Computed values

When an unsupported 4-cation-layer HfO2 (100) slab cleaved from the monoclinic P21/c phase (unpassivated) is calculated with r2SCAN+rVV10 (remark: not checked against measurements), the surface energy (mean of both faces) is 2.19 J/m², the energy relative to the bulk monoclinic (P21/c) phase is 930.7 meV per cation and the magnitude of the difference between its faces' vacuum levels is 0.00 eV.